First-principles data

[CHGNet 0.3.0 (machine-learned potential)] CuAu-type BiNa (remark: without LO-TO splitting): highest-frequency Γ mode without LO–TO splitting = 95 1/cm
[DFT (PBEsol)] PdCoSi2 (P2_1), +3% axial strain in the [010] direction: N(E) within ~0.2 eV of EF = 0.420 states/eV per atom, E_strain = 4.582 meV atom⁻¹, uniaxial stress (tension positive) = 3.884 GPa
[PET-OMat-S (machine-learned potential)] thortveitite-type magnesium diarsenate, +2% strain along the [100] axis, no transverse cell relaxation: E_strain = 2.115 meV atom⁻¹, uniaxial stress (tension positive) = 2.722 GPa
[DFT (PBE)] Li4TeO5 (P-1): electron effective mass = 0.66 mₑ